Calculations on the ilmenite-type ZnSnO3 (10-11) surface (4.4 Å film) with vdW-DF-C09 yield an electron affinity (EA) of 4.94 eV.

Calculations on Mg3Cd3SeSTe4 (space group Cm) with r2SCAN meta-GGA yield a heat of formation of -0.92 eV atom⁻¹.

Calculations on a freestanding sheet of Mn2GeBr6 (space group C2/m, #12) (1 layer) with vdW-DF-C09 yield a directionally averaged hole effective mass (harmonic mean) of 0.845 m₀ and a highest spin magnetic moment among all atomic sites of 4.481 μB.

With r2SCAN meta-GGA, we obtain for the (11-20) surface of Pd2In3 (space group P-3m1) (9.1 Å film) a work function Φ of 4.40 eV.

Calculations on Cu2ZnO4 (space group R3m, #160) with HISS yield a DOS within ~0.4 eV of E_F of 0.297 states/eV per atom.

Calculations on the point defect P_N in Sr2N2I (space group C2/c, #15) (1 in 12) with DFT-LDA (remark: doubtful: it includes the strain energy of another functional's geometry) yield a substitutional energy of 0.84 eV.

Calculations on the neutral point defect V_Hf (next to 2 B and 4 C) in Hf4BC3 (space group Pm-3m, #221) (32-atom cell) with DFT (PBEsol) yield a DOS within ~0.4 eV of E_F of 0.314 states/eV per atom.

Calculations on ordered W0.875Mo0.125 (space group R-3m, #166) with LDA (VWN) yield a DOS within ~0.4 eV of E_F of 0.575 states/eV per atom.

Calculations on the neutral point defect V_S (site 2 of 4) in MgZn5S4Se2 (space group P3m1, #156) (36-atom cell, from the pure elements) with r2SCAN meta-GGA yield an E_form of 4.24 eV.

Calculations on Ta6Zn7 (space group R-3m, #166) with rev-vdW-DF2 yield a DOS within ~0.4 eV of E_F of 0.566 states/eV per atom.

With HSEsol, we obtain for a freestanding sheet of MnSn2O2Cl2 (space group C2/m, #12) (1 layer) (remark: not the ground state) an E_vac − E_VBM of 6.31 eV.

Calculations on the point defect Sr_La (17-fold site) in La3Ru2Zn9 (space group C2/m, #12) (1 in 6) with PET-OMat-S (machine-learned potential) yield a substitutional energy of 0.84 eV.

With DFT (PBEsol), we obtain for Li2BaSiSTe3 (space group Cm, #8) a computed bandgap energy of 0.85 eV.

With HSEsol, we obtain for Ge6S3SeTe2 (space group Pm, #6) a computed largest E_g near the Fermi energy of 0.812 eV and a computed occupied-unoccupied gap of 0.812 eV.

With r2SCAN+D3(BJ)-ATM, we obtain for the neutral point defect V_Sc (site 1 of 2) in Sc2TaNbO8 (space group C2, #5) (24-atom cell, from the pure elements) an E_form of 15.10 eV.

With r2SCAN meta-GGA, we obtain for Fe2PtNi4 (space group Cm, #8) a shortest interatomic distance of 2.444 Å.

Calculations on ScU3Co6Ge2 (space group P3m1, #156) with WC yield a total magnetic moment per atom of 0.00 μB/atom.

With r2SCAN meta-GGA, we obtain for the (010) surface of Ba6O5F (space group C2/m) (17.4 Å film) a work function Φ of 2.44 eV.

Calculations on the (100) surface of BaAuAl2Ge (space group I4mm) (13.3 Å film) with HSE06 hybrid DFT (remark: doubtful: it includes the strain energy of another functional's geometry) yield an E_surf of 0.83 J m-2.

Calculations on the neutral point defect Pt_Ag in Pt3Ag (space group C2/m, #12) (36-atom cell) with r2SCAN meta-GGA yield a DOS within ~0.4 eV of E_F of 1.040 states/eV per atom.

With r2SCAN+D3(BJ), we obtain for the Y6AsN2S2 (110) surface (space group C2/m, #12) (15.9 Å film) a computed bandgap energy of 0.00 eV.

With SevenNet-0 (machine-learned potential), we obtain for CuAl5 (space group P4/mmm) a heat of formation of -0.05 eV atom⁻¹.

Calculations on a neutral Ta vacancy in Ta6GaSb (space group Pm-3) (32-atom cell) with r2SCAN meta-GGA yield a mean radial displacement of the defect's first coordination shell (positive outward) of 0.012 Å and a maximum atomic displacement in the host lattice of 0.193 Å.

Calculations on La2Au4Zn2AlGa (space group C222, #21) with optB88-vdW (remark: doubtful: it relaxed to a cell whose proportions differ from the given one's by over 8%) yield a cell volume per atom of 21.3 Å³/atom.

Calculations on RbCuTe3 (space group C2/c) with HSE06 hybrid DFT yield a DOS within ~0.4 eV of E_F of 0.261 states/eV per atom.

With HSE06 hybrid DFT, we obtain for a neutral Pd vacancy (site 2 of 5) in WPd12In3 (space group P4/mmm) (32-atom cell) a DOS within ~0.4 eV of E_F of 0.300 states/eV per atom.

Calculations on CoPt2Ni (space group Pmm2) with HSEsol yield a computed bandgap energy of 0.00 eV.

With HISS+SOC, we obtain for the (110) surface of ScHfRuCo (space group F-43m) (8.9 Å film) a computed bandgap energy of 0.00 eV.

With HSE03, we obtain for the (10-10) surface of Zr3Co2PtAl3 (space group P-62m) (18.0 Å film) a work function Φ of 3.78 eV.

Calculations on Pb8SSe6Te (space group Cmmm, #65) with HSE06 hybrid DFT yield a computed largest E_g near the Fermi energy of 0.743 eV and a computed occupied-unoccupied gap of 0.743 eV.

Calculations on Mn substituting for Ge in Fe3Ge (space group Fm-3m) (1 in 8) with r2SCAN meta-GGA yield a substitutional energy of 0.14 eV.

With DSH, we obtain for M-type GdTaO4 (space group C2/c) a computed largest E_g near the Fermi energy of 6.569 eV, a computed occupied-unoccupied gap of 6.569 eV and a highest spin magnetic moment among all atomic sites of 6.984 μB.